Task: estimate the DFT (PBEsol) result for non-crystalline Ti$_{72}$N$_{18}$O$_{10}$ (generated by melt quenching) (remark: a learned potential made the glass).
Answer: N(E$_F$) 0.87 states/(eV atom)

Q: What does rev-vdW-DF2//r2SCAN+rVV10 give for the ligand transfer O* + TiF4 → O-TiF3* + F*, which hands F to a top Ga atom (originally bonded to 3 O) on bare (010) surface of β-Ga$_2$O$_3$ (A = 1.37 nm² per surface cell) (remark: not checked against measurements; includes a rearrangement of the surface; other bonds change too; the surface is metastable, as it has a lower form)?
A: The minimum ΔE$_{rxn}$ over the sites sampled (separated reactants → product) is -3.23 eV.